| compound | system | theory | remark | result |
|---|---|---|---|---|
| polar orthorhombic (Pca21) ZrO2 with Sc on 6.25% of the cation sites and compensating vacancies on 1.56% of the O sites | (001) film at +3% biaxial strain, one quasi-random Zr30Sc2O63 cell, single domain, axis 1 the long one and 3 along the polarization as counted from fluorite | r2SCAN+rVV10 | not checked against measurements | elastic modulus C11 165 GPa; elastic modulus C22 328 GPa; elastic modulus C33 326 GPa; elastic modulus C23 97 GPa; elastic modulus C13 47 GPa; elastic modulus C12 29 GPa |
| wz-ZnO with a cation-site Be concentration of 8.33% | film orientation (0001), +1% biaxial strain, single quasi-random Zn44Be4O48 supercell, mono-domain | r2SCAN | not checked against measurements | elastic modulus C11 215 GPa; elastic modulus C12 122 GPa; elastic modulus C13 109 GPa; elastic modulus C33 213 GPa; elastic modulus C44 45 GPa |
| wz-GaN with a cation-site Gd concentration of 8.33% | film orientation (0001), +1% biaxial strain, single quasi-random Ga44Gd4N48 supercell, mono-domain | r2SCAN+rVV10 | not checked against measurements | elastic modulus C11 305 GPa; elastic modulus C12 123 GPa; elastic modulus C13 103 GPa; elastic modulus C33 321 GPa; elastic modulus C44 88 GPa |
| wurtzite AlN co-doped with In (8.33% of cation sites) and La (8.33% of cation sites) | σ = 0, monodomain, single SQS configuration, Al40In4La4N48 | PBEsol | not checked against measurements | elastic modulus C11 301 GPa; elastic modulus C12 130 GPa; elastic modulus C13 105 GPa; elastic modulus C33 300 GPa; elastic modulus C44 81 GPa |
| B4-type AlN with 25% of its cation sites occupied by Sc, columnar dopant ordering along the c axis | no external stress, supercell composition Al36Sc12N48, one polar domain | LDA | - | elastic modulus C11 327 GPa; elastic modulus C12 157 GPa; elastic modulus C13 134 GPa; elastic modulus C33 243 GPa; elastic modulus C44 103 GPa |
| polar orthorhombic ZrO2 with Ge substituting for 6.25% of the cations | coherently strained (111) film, -1% biaxial, disorder represented by one Zr30Ge2O64 quasirandom cell, single ferroelectric domain, 1-axis long, 3-axis parallel to the fluorite-referenced polarization | r2SCAN | not checked against measurements | elastic modulus C11 310 GPa; elastic modulus C22 376 GPa; elastic modulus C33 383 GPa; elastic modulus C23 134 GPa; elastic modulus C13 99 GPa; elastic modulus C12 125 GPa |
| wz-GaN with a cation-site La concentration of 16.7% | σ = 0, monodomain, single SQS configuration, Ga40La8N48 | r2SCAN | not checked against measurements | elastic modulus C11 260 GPa; elastic modulus C12 123 GPa; elastic modulus C13 100 GPa; elastic modulus C33 285 GPa; elastic modulus C44 67 GPa |
| polar Pca2₁ phase of ZrO2 with 6.25 cat.% In and 6.25 cat.% Nb | fully relaxed, one Zr28In2Nb2O64 special quasirandom structure (SQS), single-domain, x_1 along the long axis and x_3 along P, with P referenced to fluorite | PBEsol | not checked against measurements | elastic modulus C11 339 GPa; elastic modulus C22 365 GPa; elastic modulus C33 354 GPa; elastic modulus C23 124 GPa; elastic modulus C13 102 GPa; elastic modulus C12 136 GPa |